compound  case  method  remark  result
hydroxylated (101) face of α-cristobalite SiO2 with 4.9 OH nm⁻² present as single silanols  band of the bend of OH bonded to Si (the higher in wavenumber of 2 such; one mode per cell) at the reacting site before the step O-Ru(EtCp)* + N2H4 → O-Ru(NHNH2)* + EtCpH (earlier: Ru(EtCp)(dmpd) binds at O-H and loses dmpd as Hdmpd; dmpd = 2,4-dimethylpentadienyl), in-plane cell area of 1.6 nm²  r2SCAN+rVV10  such values missed their lab check in r2SCAN+rVV10  band position (harmonic approximation) 1049 1/cm
OH-covered monoclinic HfO2(-111) (2.3 terminal OH nm⁻², 2.3 bridging OH nm⁻²)  band of the symmetric Hf-O stretch of OH bonded to two Hf (2 modes per cell) at the reacting site before the step O-H* + O-Hf(OH)3* → (O)2Hf(OH)2* + H2O (earlier: HfCl4 binds at O-H and loses Cl as HCl, then H2O replaces the grafted group's Cl with OH, releasing HCl (three times)), in-plane cell area of 1.3 nm²  r2SCAN+rVV10  such values missed their lab check in r2SCAN+rVV10; less sure, as it couples to atoms that were held  intensity-weighted mean harmonic frequency 493 1/cm; harmonic wavenumber with deuterium substituted for hydrogen 485 1/cm
adsorbate-free Si(001)-(2x1)  band of the wag of SiH2 bonded to Cl and Ge (one mode per cell) at the reacting site after the step SiH3Cl(g) → SiH2Cl* + H* (at the two atoms of one dimer (bare Si and bare Ge)), in-plane cell area of 2.4 nm²  rev-vdW-DF2  the product may have lower forms  band position (harmonic approximation) 751 1/cm
bare iridium (111) substrate  band of the Ir-F stretch of F bonded to Ir (one mode per cell) at the reacting site before the step F* + SiF3* → SiF4 (earlier: SiF4 dissociates at its bond to F), in-plane cell area of 1.0 nm²  r2SCAN+rVV10  such values missed their lab check in r2SCAN+rVV10  band position (harmonic approximation) 541 1/cm
β-Si3N4(0001) with surface densities of 6.0 nm⁻² for NH2 and 6.0 nm⁻² for NH  band of the C-O stretch of CO bonded to Ru (the higher in wavenumber of 2 such; one mode per cell) at the reacting site after the step Ru(dmbd)(CO)3 → Ru(dmbd)(CO)2* + CO (dmbd = 2,3-dimethylbutadiene), in-plane cell area of 1.5 nm²  r2SCAN+rVV10  such values missed their lab check in r2SCAN+rVV10; the product may have lower forms  band position (harmonic approximation) 2013 1/cm; harmonic wavenumber with deuterium substituted for hydrogen 2013 1/cm
NH2/H-terminated AlN(10-10) (one NH2 on each surface Al, one H on each surface N)  band of the symmetric N-H stretch of weakly hydrogen-bonded NH2 bonded to Al (2 modes per cell) at the reacting site before the step N-H* + N-Hf(NH2)3* → (N)2Hf(NH2)2* + NH3 (earlier: HfCl4 binds at N-H and loses Cl as HCl, then NH3 replaces the grafted group's Cl with NH2, releasing HCl (three times)), in-plane cell area of 0.9 nm²  rev-vdW-DF2  -  intensity-weighted mean harmonic frequency 3356 1/cm
a-InGaZnO4 (6.9 OH/nm²)  band of the C-C stretch of CH3 bonded to C (mixed with the rock of CH3 bonded to C; the 2nd highest in wavenumber of 4 such; one mode per cell) at the reacting site before the step O-SiH2(NHtBu)* + H2O → O-SiH2(OH)* + tBuNH2 (earlier: SiH2(NHtBu)2 binds at O-H and loses NHtBu as tBuNH2), in-plane cell area of 1.2 nm²  rev-vdW-DF2  such values missed their lab check in r2SCAN+rVV10; one small patch, and a learned potential made the glass  band position (harmonic approximation) 895 1/cm
bare ruthenium (0001) substrate  band of the antisymmetric Ti-Cl stretch of Cl bonded to Ru and Ti (one mode per cell) at the reacting site after the step TiCl4 → TiCl3* + Cl*, in-plane cell area of 1.0 nm²  r2SCAN+rVV10  such values missed their lab check in r2SCAN+rVV10; the product may have lower forms  band position (harmonic approximation) 358 1/cm
GaN  germanium-phosphorus pair (GeGa–PN), charge +1, Cs symmetry, local vibrational mode: the 2nd highest of 3, in a phonon gap  RPBE at r2SCAN's lattice  its lab check passed, but had no case like this  harmonic wavenumber ν̃ 464 1/cm
clean Ge(100)-p(2×2) with buckled dimers  band of the symmetric N-C stretch of CH3 bonded to N (one mode per cell) at the reacting site after the step SiMe3(NMe2) → SiMe3* + NMe2*, in-plane cell area of 1.3 nm²  PBEsol  the product may have lower forms  band position (harmonic approximation) 949 1/cm
Mo(110), with half a layer of O in threefold hollows (2×1)  band of the symmetric Mo-O stretch of O bonded to three Mo (8 modes per cell), 1.1 nm² cell  PBEsol  such values missed their lab check in r2SCAN+rVV10  intensity-weighted mean harmonic frequency 594 1/cm